Computed values

## rhombohedral GaAlO3 [R32], O 1s core level, reference: IrO2, in space group 136
DFT-r2SCAN results
core-electron binding energy (CEBE) measured from the VB top: 528.51 eV
binding energy shift ΔEB: -1.49 eV
core-level binding energy shift due to initial-state effects: -3.74 eV
final-state contribution to the CLS: 2.25 eV